| Formula | System | Method | Remark | Bader charge of C (ground state) [e] | Bader charge of C (with the core hole, counting its charge) [e] | Adsorbate's gain of Bader electrons with the core hole (which overstates the charge transfer) |
|---|---|---|---|---|---|---|
| trimethylsilylated α-cristobalite SiO2(101) (2.4 OSiMe3/nm², 2.4 OH/nm²) | C atom (in C5H10O2; bonded to 2 O and C, and to C of the surface) of reacted tBuCOOH (turned into C6H13O2 (with CH3 from the slab, on Si)), coverage = 0.61/nm2 | r2SCAN on r2SCAN+rVV10 geometries | one of several forms of this termination; other products may be lower | 1.02 | -0.02 | 0.62 |